Simulation summary

Co₂Fe₆NiSi₃ [Imm2, No. 44] by PBEsol => enthalpy of formation -0.40 eV per atom
NbCoMo4 [Cmm2], +1.6% biaxial strain in the (001) plane by HISS => volume per atom 15.0 Å3/atom
In₅S₄Tl₃ [P3m1, No. 156] by MS2 (remark: doubtful: it includes the strain energy of another functional's geometry) => ΔE_mix vs. P3̄m1 In₂S and P3̄m1 Tl₂S -8.769 meV per atom
BaAl2O4 [P6322], -0.75% uniaxial strain along [1-100] by r2SCAN+rVV10 => calculated lowest direct bandgap 4.609 eV; vs expt.: unstrained BaAl2O4 (P63): band gap = 5.8 eV (approximate)
Sr2CaWO6 [C2/m] by r2SCAN => average high-frequency dielectric constant 3.997, directionally averaged long-wavelength refractive index 1.999
NiAs-type titanium monoselenide, +2% biaxial (112̄0) strain at constant perpendicular cell length by PET-MAD-S 1.6 (machine-learned potential) (remark: without LO-TO splitting) => top zone-centre optical mode 273 cm-1
CoCrN₂ [P6₃mc, No. 186], in the CoMoN₂ lattice by r2SCAN => avg. NN distance rNN 1.985 Å, mean distance between the chromium site and the 6 closest atoms 2.044 Å
Cs3AuO [P63/mmc] by r2SCAN+D4 => average high-frequency dielectric constant 4.305, directionally averaged long-wavelength refractive index 2.075